DFT results

According to r2SCAN+rVV10, IrO₇N₂ in P4₂/mnm, no. 136 (remark: the magnetic order is undecided) has a net spin moment of 0.0 μ_B/atom.
According to DFT (r2SCAN), yttrium molybdenum nitride (Y₂MoN₃) in Pmc2₁, no. 26 has a V/N of 13 Å^3/atom.
At the DFT (r2SCAN) level, magnesium indium silicide (MgInSi) in P2₁/c, no. 14 shows an E_form of 0.0 eV/atom.
At the r2SCAN+U level, iron indium oxide (FeInO₃) in P6₃/mmc, no. 194 shows a modulus of elasticity in shear of 72 GPa and an elastic modulus of 190 GPa.
According to r2SCAN+U, manganese vanadium fluoride (Mn₂VF₆) in P-31m, no. 162 has a V/N of 13 Å^3/atom.
At the DFT (r2SCAN) level, yttrium molybdenum oxide (Y₂MoO₅) in P4/m, no. 83 shows a V/N of 13 Å^3/atom.
According to DFT (r2SCAN), a (321)-oriented surface of willemite-II Si₃N₄ (remark: may be polar) has an E_surf of 3.1 J m⁻². Experimentally, Si3N4 (phase not stated) has a mean surface energy of 1.8 J/m² (clean powder surface).
At the PBEsol+DMFT at 300 K with a fixed double counting level, chromium sulfide (Cr₃S₄) in I4₁/amd, no. 141 (double counting: fixed, bands: pbesol, kelvin: 300) shows a spectral weight on magnetic ions normalised to the total at the poorer edge of the DMFT energy gap, assigned 0 if there is no gap or a broad band sets it of 0.00 %.